Simulation summary

[HSE06 + one-dimensional multiphonon theory] diamond-cubic Ge [Fd-3m], P on Ge's site next to a vacancy of Ge, net spin 1 μB at charge 0 and 0 μB at charge -1 (remark: the spin is unsure; depends on the cell's size; from an extrapolated curve; near or past the s-wave limit, so it only shows fast capture; such values missed their lab check badly, and real capture can be far faster): direct multiphonon hole capture cross-section at 300 K, charge state -1 = 2.6e-13 cm², direct multiphonon hole capture cross-section at 150 K, charge state -1 = 2e-13 cm², direct multiphonon hole capture cross-section at 450 K, charge state -1 = 2.6e-13 cm², direct multiphonon rate coefficient for hole capture at T = 300 K into the defect with initial charge q = -1 = 4.9e-06 cm³/s, thermal activation energy of σp near 300 K, hole capture by the defect in charge state -1 = 0.00 eV
[transition-state theory on r2SCAN+rVV10] amorphous hydrogenated silicon with 10 at.% hydrogen content (simulated as H₁₂Si₁₀₈), reaction Si-H + CH3OH → Si-OCH3 + H2 of one molecule with one Si-H bond, at a 1.5 Å bond chosen as representative, where the Si under attack has one H neighbor at 1.50 Å and three Si at 2.38, 2.39 and 2.41 Å, and the leaving H is bound to 1 Si (remark: not checked against measurements; a learned potential made the glass; no tunnelling or back reaction): log10 prefactor (s⁻¹, incl. ZPE term, 25 °C) = 13.7, log₁₀ k (k in s⁻¹, from the reactant complex, 400 °C) = -6.1, log10 prefactor (s⁻¹, incl. ZPE term, 400 °C) = 12.6, log₁₀ k (k in s⁻¹, from the reactant complex, 900 °C) = 1.5, log10 prefactor (s⁻¹, incl. ZPE term, 900 °C) = 12.2
[r2SCAN-D4//ωB97X-D3(BJ)] NbF₅(pyridine) → NbF₄(pyridine) + F• (gas phase), py: pyridine (remark: not checked against measurements): bond cleavage energy at 0 K = 5.57 eV
[r2SCAN] a-Ga₂O₃, O atom (bonded to 3 Ga; 2.75 Å from the defect) at interstitial H (charge +1; as a hydroxyl; nearest metals Ga at 2.4 Å, Ga at 2.4 Å, Ga at 2.6 Å, Ga at 2.7 Å and Ga at 3.4 Å) (remark: not checked against measurements; a learned potential made the glass; without the cell's charged background, about 0.2 eV higher per unit of positive charge; with the core hole its sign may differ): O 1s BE shift (initial state only) vs. mean O BE of the defect-free film = 0.37 eV, initial-state O 1s core-level shift (CLS) from the same atom's binding energy in the pristine structure = 0.22 eV
[r2SCAN] amorphous ternary oxide containing indium and gallium in a mole ratio of 1 to 2, O atom (bonded to 1 In and 2 Ga; 2.44 Å from the defect) at interstitial H (charge -1; as a hydroxyl; nearest metals Ga at 2.3 Å, Ga at 2.5 Å, In at 2.5 Å, Ga at 2.9 Å and In at 3.0 Å) (remark: not checked against measurements; a learned potential made the glass; metals trap two of the electrons, and in HSE06 such forms are almost never as stable as charge +1; includes a lasting rearrangement of the glass; without the cell's charged background, about 0.2 eV higher per unit of positive charge; with the core hole its sign may differ): O 1s BE shift (initial state only) vs. mean O BE of the defect-free film = -0.61 eV, initial-state O 1s core-level shift (CLS) from the same atom's binding energy in the pristine structure = -0.12 eV
[rev-vdW-DF2] CH₃CH(CH₃)OH(ad) → CH₃CH(CH₃)O(ad) + H(ad) on EtCp/Ir(111) (EtCp precoverage 1.9 × 10¹⁴ cm⁻²), 1.61 nm² surface supercell (remark: this method missed its lab check on clean surfaces' barriers; it binds differently on the clean surface; the clean surface's cell may differ in width): change in transition-state energy from the clean surface, with both energies relative to the gas = -0.02 eV
[PBEsol ΔSCF on r2SCAN+rVV10 geometries] clean NiSi(010) surface (indexed in Pnma with b as the shortest axis), C atom (bonded to 3 H and Si; one of 3 alike) of intact adsorbed SiMe3(OH), coverage 0.89 × 10¹⁴ cm⁻² (remark: its lab check passed, but had no case like this; the thin slab distorts; the surface is metastable, as it has a lower form; the hole is probably overscreened in this small cell): EB(C 1s) (EF = 0, calibrated to one experimental line) = 284.69 eV
[r2SCAN ΔSCF on r2SCAN+rVV10 geometries] clean, dimerized Si₀.₅Ge₀.₅(100) with p(2x2) dimer buckling, Cl atom (bonded to Zr; one of 2 alike) of intact adsorbed ZrCl4, coverage 0.82 × 10¹⁴ cm⁻² (remark: not checked against measurements; one random arrangement of the alloy): Cl 2p3/2 core-level shift (CLS) from the line of Cl bound to Zr in gas-phase ZrCl₄ = -2.56 eV, Cl 2p3/2 binding-energy shift excluding final-state relaxation, relative to Cl bound to Zr in gaseous ZrCl₄ = -0.57 eV, Cl 2p3/2 core-level shift minus its initial-state part, relative to Cl bonded to Zr in gas-phase ZrCl₄ = -1.99 eV
[LAK on r2SCAN geometries] amorphous ternary oxide containing indium and zinc in a mole ratio of 1 to 2, In atom (bonded to 4 O; to 5 O without the defect; 3.43 Å from the defect) at interstitial H (charge +1; as a hydroxyl; nearest metals Zn at 2.2 Å, In at 2.5 Å, In at 2.7 Å, Zn at 2.8 Å and Zn at 2.9 Å) (remark: such values missed their lab check, which had only other elements; a learned potential made the glass): quadrupole coupling constant C_Q of ¹¹⁵In = 250 MHz
[BEEF-vdW on rev-vdW-DF2 geometries] unmodified aluminum (111), ordered monolayer of the thiol C6H6S (R-SH → RS* + ½ H2, R = phenyl), 3.63 × 10¹⁴ molecules/cm², 1 per cell (remark: not checked against measurements): Φ_bare = 4.29 eV
[r2SCAN molecular dynamics] monoclinic HfO₂(-111), initially bare, with O replaced by 2 Br at 5.3 per nm², recoil ejection of HfBr2 from the surface, HfBr₂ given 12.2 eV along the outward surface normal as one unit, bound by 3 Hf-Br and 1 Hf-O bonds, Hf 2.07 Å beneath the top atom, 1.31 nm² cell, T = 0 K, one MD run, leaving fragment counted as the kicked atoms and any ligands that stayed on them, without those that detached (remark: may be off, as the trajectory didn't conserve energy well): fragment rise at 20.04 fs = 0.51 angstrom, fragment rise at 44.04 fs = 1.05 angstrom, fragment rise at 71.81 fs = 1.55 angstrom, fragment rise at 101.64 fs = 2.01 angstrom, fragment rise at 139.95 fs = 2.51 angstrom, fragment rise at 179.47 fs = 3.02 angstrom
[rev-vdW-DF2] gaseous CaC18H40N6, the monomer of Ca2(iPr-guan)4, from the crystal, s.g. P-1, 2 f.u./primitive cell, hypothetical packing copied from the Sr compound: total dipole moment μ_tot = 0.19 D